Calculated properties

crystal & system & method & near-Fermi-level density of states (DOS, window half-width ≈ 0.2 eV) [states/eV per atom] & interlayer binding energy Eb of the two sheets [J/m^2] \\
\hline
S2Ta & free-standing 2D crystal, two layers, parallel, S over S & DFT (LDA) & 0.495 & 0.148 \\